Simulation summary

When an Ag–Sn defect pair (Ag_Zn–Sn_Zn) in B4 zinc oxide (charge +2, spin 1/2, about C1 symmetry, nucleus: Zn with 4 O at 1.96 to 1.98 Å, 3.44 Å from the atom with the most spin) is calculated with DD-PBE0 on HSE06 geometries, the quadrupole coupling constant of ⁶⁷Zn is 2.88 MHz and the spin density integrated over the atom's Voronoi cell is 0.003 electrons.
When a short-circuited capacitor of tetragonal P4mm PbZr0.5Ti0.5O3(001) with Rh-terminated RhAl(001) electrodes (17 cation planes thick, ending in PbO, ordered alloy, CsCl-type RhAl strained to fit the film, abrupt single-domain model, planes counted from the interface that the polarization points away from) is calculated with r2SCAN+rVV10 (remark: not checked against measurements; the electrode is strained by up to 5.2%), the DOS at the Fermi level in cation layer 13 is 0.00027 per eV per cation, the DOS at the Fermi level in cation layer 14 is 0.0011 per eV per cation, the DOS at the Fermi level in cation layer 15 is 0.011 per eV per cation, the DOS at the Fermi level in cation layer 16 is 0.037 per eV per cation and the DOS at the Fermi level in cation layer 17 is 0.31 per eV per cation.
We ran ωB97X-D3(BJ) on gaseous IrOCl(CO)2 (remark: a ground state's spin is unsure) and found that its dipole moment is 1.01 D.
When CHCCHCC* dissociation to CCCHCC* and H* on the Al/Co-terminated CoAl(110) surface at a preadsorbed Al coverage of 14.3 nm⁻² (lateral cell area: 0.91 nm²) is calculated with optB88-vdW//rev-vdW-DF2 (remark: not checked against measurements; the surface itself rearranges), the reaction energy with each species adsorbed separately is 0.08 eV.
We ran HSE06 on a C–Sn defect pair (C_O–Sn_Hf) in m-hafnia (charge -1, spin 1/2, on the O site with 4 Hf at a mean 2.20 Å, about C1 symmetry, nucleus: O with 3 Hf at 2.08 to 2.26 Å and 1 Sn at 2.34 Å, 2.71 Å from the atom with the most spin) (remark: this charge is never the stable one) and found that its ¹⁷O A-tensor eigenvalue of smallest magnitude is -9.73 MHz, its principal component of A(¹⁷O) with the second-largest magnitude is -10.2 MHz, its principal component of A(¹⁷O) with the largest absolute value is -22.2 MHz and its core contribution to the ¹⁷O Fermi contact term is 2.86 MHz.
When Ge substituting for Y (Ge_Y) in C-type yttria (at the Y site with 6 O neighbors (average distance 2.28 Å), spin moment 0 μB in the +1 charge state and 1 μB in the 0 charge state) is calculated with HSE06 (remark: one charge is never the lowest (negative U); one vibration describes it poorly; from an extrapolated curve; such values missed their lab check), the Huang-Rhys parameter for charge state 0, from the relaxed geometry of charge state +1 is 61.
When Pb on Al's site in alpha-Al2O3 (R-3c) (charge 0, spin 1/2, about C3 symmetry, nucleus: Al with 6 O at 1.88 to 1.96 Å, 2.96 Å from the atom with the most spin) is calculated with r2SCAN on HSE06 geometries, the aluminum-27 nuclear quadrupole coupling eQV_zz/h is 1.94 MHz and the spin density integrated over the atom's Voronoi cell is -0.001 electrons.
We ran dielectric-dependent r2SCAN hybrid on r2SCAN geometries on N-site Se at a c-type TSD in gallium nitride (P63mc) (Burgers vector b = [0001], ξ ∥ [0001], most stable core structure found, defect spacing of 10.4 Å along the dislocation line) (remark: the same calculation in r2SCAN missed its lab check in Si) and found that its defect–dislocation binding energy for q = +1, positive for attraction is 2.23 eV.